Simulation summary

formula, symmetry, system, functional, result
Na2ScIn3Te6, P-3m1, -, r²SCAN+rVV10, density 5.69 g/cm³; E_hull (compound itself excluded from the hull) 16 meV/atom; cohesive energy (E_coh) 3.30 eV atom⁻¹; electronic density of states at the Fermi level N(EF) 0.14 per eV per atom
MnAu3, No. 221, (221) facet, DFT-r2SCAN, vacuum work function 4.69 eV
Mg8TiSn7N16, No. 26, -, DFT-r2SCAN, modulus of rigidity 66 GPa; Young modulus 172 GPa
Na3BSe3, No. 15, (10-1) facet, DFT-r2SCAN, surface energy per unit area 0.24 J/m^2